Simulation summary

## polar orthorhombic (Pca21) ZrO2 with Nb on 12.5% of the cation sites and N on 6.25% of the anion sites, stress-free, one quasi-random Zr28Nb4O60N4 cell, uniform polarization reversal with oxygen crossing the cation planes, through Pbcm
HSE06 on r²SCAN+rVV10 geometries results
remark: not checked against measurements
switching barrier: 139.6 meV per formula unit

## densified non-crystalline SiO2, one CH4 molecule, at one cell's lowest site, centred 2.45 Å from the nearest atom of the undisturbed glass, closest contact H to O 2.18 Å
rev-vdW-DF2 on r²SCAN+rVV10 geometries results
remark: not checked against measurements; the glass is a bond-switching model
solution energy (from the free gas, negative if bound): 0.55 eV

## the reaction Ti(C2H4)Br3* → TiBr3* + C2H4* on Al-terminated Al3Ti(110)
harmonic transition-state theory on r²SCAN+rVV10//rev-vdW-DF2 results
remark: the same calculation in rev-vdW-DF2 missed its lab check on barriers; may include the slab's own magnetism
log10 of the forward rate constant in s⁻¹ (200 °C): 7.7
log10 of the forward rate constant in s⁻¹ (300 °C): 8.7
log10 of the forward rate constant in s⁻¹ (400 °C): 9.4

## amorphous indium gallium zinc oxide with an atomic ratio of In:Ga:Zn = 4:1:1, In atom (bonded to 6 O at 2.12 to 2.33 Å), defect-free, quenched sample 2
r2SCAN results
remark: such values missed their lab check, which had only other elements; a learned potential made the glass
quadrupole coupling C_Q of ¹¹⁵In: 145 MHz
field-gradient asymmetry η: 0.55

## Cl substituting for one Ir atom at a depth of 2.2 Å in Ir(111)
BEEF-vdW on rescaled rev-vdW-DF2 geometries results
remark: the same calculation in rev-vdW-DF2 missed its lab check on pure metals
substitution energy (Cl taken from gaseous HCl minus ½ H2, Ir returned to solid Ir): 4.75 eV
segregation energy (from the like site 4.4 Å deep, negative if this site is favored): -0.33 eV

## O_i in a-In-Ga-Zn-O (In:Ga:Zn = 1:4:1), at a site where it rests at charge 0 as a peroxide ion, with O bonded to In at 2.17 Å, In at 2.23 Å, and O bonded to Ga at 1.93 Å, Ga at 2.02 Å
HISS results
remark: a learned potential made the glass; not checked against measurements, and a related check on crystals missed; a single hole may be bound too weakly; one site in one model
effective correlation energy U: -0.63 eV

## gaseous SiN, name: silicon mononitride
r²SCAN-D4//ωB97X-D3(BJ) results
remark: this method's mean absolute error is over its lab check's limit
adiabatic electron affinity: 2.75 eV

## amorphous Ta2O5 with 4.7 OH/nm², bis(ethylcyclopentadienyl)ruthenium adsorbed on a full inhibitor layer of butanethiol (bound by BuSH + OH* → C4H9S* + H2O; 3.1 per nm²), 1.27 nm² cell
transition-state theory on rev-vdW-DF2//r²SCAN+rVV10 results
remark: not checked against measurements; one patch of a glass that a learned potential made; the slab has a lower form; with estimated vibrations
Arrhenius activation energy of molecular desorption (250 °C): 0.60 eV
log10 of the rate constant of molecular desorption in s⁻¹ (150 °C): 11.1
log10 of the rate constant of molecular desorption in s⁻¹ (250 °C): 12.5